First-principles data

r2SCAN predicts that Y6PdAg5 [Cmmm] has an imaginary dielectric function ε_2 (interband only) at 3 eV of 5.0 and an imaginary dielectric function ε_2 (interband only) at 5 eV of 6.4.

r2SCAN predicts that Ga₂PdSrSi [Imm2] has an imaginary dielectric function ε_2 (interband only) at 0.5 eV of 19, an imaginary dielectric function ε_2 (interband only) at 0.75 eV of 22, an imaginary dielectric function ε_2 (interband only) at 1 eV of 20, an imaginary dielectric function ε_2 (interband only) at 1.25 eV of 16, an imaginary dielectric function ε_2 (interband only) at 1.5 eV of 13 and an imaginary dielectric function ε_2 (interband only) at 2 eV of 19.

r2SCAN predicts that Cr₄MoNb [F4̄3m] has an imaginary dielectric function ε_2 (interband only) at 3 eV of 23 and an imaginary dielectric function ε_2 (interband only) at 5 eV of 11.

r2SCAN+rVV10 predicts that SnHfCuS₃ [Pmma] has an imaginary dielectric function ε_2 (interband only) at 3 eV of 12 and an imaginary dielectric function ε_2 (interband only) at 5 eV of 7.2.

r2SCAN predicts that Ga₂Cu₁₅Ca₂ [R3̄m] has an imaginary dielectric function ε_2 (interband only) at 0.5 eV of 165, an imaginary dielectric function ε_2 (interband only) at 0.75 eV of 73, an imaginary dielectric function ε_2 (interband only) at 1 eV of 42, an imaginary dielectric function ε_2 (interband only) at 1.25 eV of 26, an imaginary dielectric function ε_2 (interband only) at 1.5 eV of 15 and an imaginary dielectric function ε_2 (interband only) at 2 eV of 11.

r2SCAN gives Al₃CuIr₂Zr₂Hf [Amm2] an imaginary dielectric function ε_2 (interband only) at 3 eV of 15 and an imaginary dielectric function ε_2 (interband only) at 5 eV of 10.

r2SCAN predicts that Al₁₁RuY [C2/m] has an imaginary dielectric function ε_2 (interband only) at 3 eV of 19 and an imaginary dielectric function ε_2 (interband only) at 5 eV of 6.6.

r2SCAN gives OsNi₃La₂Si₄ [P4̄m2] an imaginary dielectric function ε_2 (interband only) at 3 eV of 11 and an imaginary dielectric function ε_2 (interband only) at 5 eV of 10.

r2SCAN gives Mg5ZnSn [P4/mmm] an imaginary dielectric function ε_2 (interband only) at 0.5 eV of 40, an imaginary dielectric function ε_2 (interband only) at 0.75 eV of 31, an imaginary dielectric function ε_2 (interband only) at 1 eV of 29, an imaginary dielectric function ε_2 (interband only) at 1.25 eV of 29, an imaginary dielectric function ε_2 (interband only) at 1.5 eV of 43 and an imaginary dielectric function ε_2 (interband only) at 2 eV of 40.

r2SCAN predicts that IrLa [Cmcm] has an imaginary dielectric function ε_2 (interband only) at 0.5 eV of 38, an imaginary dielectric function ε_2 (interband only) at 0.75 eV of 44, an imaginary dielectric function ε_2 (interband only) at 1 eV of 45, an imaginary dielectric function ε_2 (interband only) at 1.25 eV of 38, an imaginary dielectric function ε_2 (interband only) at 1.5 eV of 38 and an imaginary dielectric function ε_2 (interband only) at 2 eV of 34.

r2SCAN+rVV10 predicts that Sc₅LaSb₆ [C2/m] has an imaginary dielectric function ε_2 (interband only) at 3 eV of 13 and an imaginary dielectric function ε_2 (interband only) at 5 eV of 8.5.

r2SCAN predicts that LaY2Au2Zn2Si4 [Immm] has an imaginary dielectric function ε_2 (interband only) at 0.5 eV of 38, an imaginary dielectric function ε_2 (interband only) at 0.75 eV of 31, an imaginary dielectric function ε_2 (interband only) at 1 eV of 24, an imaginary dielectric function ε_2 (interband only) at 1.25 eV of 19, an imaginary dielectric function ε_2 (interband only) at 1.5 eV of 17 and an imaginary dielectric function ε_2 (interband only) at 2 eV of 18.

r2SCAN predicts that NiPdCu6 [P4/mmm] has an imaginary dielectric function ε_2 (interband only) at 0.5 eV of 20, an imaginary dielectric function ε_2 (interband only) at 0.75 eV of 28, an imaginary dielectric function ε_2 (interband only) at 1 eV of 33, an imaginary dielectric function ε_2 (interband only) at 1.25 eV of 29, an imaginary dielectric function ε_2 (interband only) at 1.5 eV of 24 and an imaginary dielectric function ε_2 (interband only) at 2 eV of 16.

r2SCAN predicts that Ga₄Ag₂Sr₃ [C2/m] has an imaginary dielectric function ε_2 (interband only) at 3 eV of 4.6 and an imaginary dielectric function ε_2 (interband only) at 5 eV of 4.5.

r2SCAN gives AlMgB₄ [Pbam] an imaginary dielectric function ε_2 (interband only) at 0.5 eV of 8.9, an imaginary dielectric function ε_2 (interband only) at 0.75 eV of 9.6, an imaginary dielectric function ε_2 (interband only) at 1 eV of 8.4, an imaginary dielectric function ε_2 (interband only) at 1.25 eV of 15, an imaginary dielectric function ε_2 (interband only) at 1.5 eV of 9.6 and an imaginary dielectric function ε_2 (interband only) at 2 eV of 13.

r2SCAN predicts that Co4Ni [I4/m] has an imaginary dielectric function ε_2 (interband only) at 0.5 eV of 92, an imaginary dielectric function ε_2 (interband only) at 0.75 eV of 45, an imaginary dielectric function ε_2 (interband only) at 1 eV of 32, an imaginary dielectric function ε_2 (interband only) at 1.25 eV of 25, an imaginary dielectric function ε_2 (interband only) at 1.5 eV of 21 and an imaginary dielectric function ε_2 (interband only) at 2 eV of 19.

r2SCAN gives V4As3 [C2/m] an imaginary dielectric function ε_2 (interband only) at 3 eV of 13 and an imaginary dielectric function ε_2 (interband only) at 5 eV of 11.

r2SCAN gives NiAuBi3 [C2/m] an imaginary dielectric function ε_2 (interband only) at 3 eV of 18 and an imaginary dielectric function ε_2 (interband only) at 5 eV of 6.6.

r2SCAN gives Pd₃NiTi₈ [P4/mmm] an imaginary dielectric function ε_2 (interband only) at 0.5 eV of 42, an imaginary dielectric function ε_2 (interband only) at 0.75 eV of 41, an imaginary dielectric function ε_2 (interband only) at 1 eV of 40, an imaginary dielectric function ε_2 (interband only) at 1.25 eV of 37, an imaginary dielectric function ε_2 (interband only) at 1.5 eV of 38 and an imaginary dielectric function ε_2 (interband only) at 2 eV of 25.

r2SCAN+rVV10 gives GaCs₃Te₄ [Imm2] an imaginary dielectric function ε_2 (interband only) at 3 eV of 1.2 and an imaginary dielectric function ε_2 (interband only) at 5 eV of 5.6.

r2SCAN gives Cu2SnGeAs4 [I-4] an imaginary dielectric function ε_2 (interband only) at 0.5 eV of 27, an imaginary dielectric function ε_2 (interband only) at 0.75 eV of 16, an imaginary dielectric function ε_2 (interband only) at 1 eV of 21, an imaginary dielectric function ε_2 (interband only) at 1.25 eV of 13, an imaginary dielectric function ε_2 (interband only) at 1.5 eV of 7.2 and an imaginary dielectric function ε_2 (interband only) at 2 eV of 6.8.

r2SCAN gives Pd₆Sb₂Se [P6̄2m] an imaginary dielectric function ε_2 (interband only) at 3 eV of 10 and an imaginary dielectric function ε_2 (interband only) at 5 eV of 7.4.

r2SCAN predicts that Zr₆BSb₂ [P6̄2m] has an imaginary dielectric function ε_2 (interband only) at 3 eV of 15 and an imaginary dielectric function ε_2 (interband only) at 5 eV of 8.5.

r2SCAN predicts that Ca2MoNi3P4 [P-4m2] has an imaginary dielectric function ε_2 (interband only) at 0.5 eV of 34, an imaginary dielectric function ε_2 (interband only) at 0.75 eV of 23, an imaginary dielectric function ε_2 (interband only) at 1 eV of 26, an imaginary dielectric function ε_2 (interband only) at 1.25 eV of 17, an imaginary dielectric function ε_2 (interband only) at 1.5 eV of 17 and an imaginary dielectric function ε_2 (interband only) at 2 eV of 19.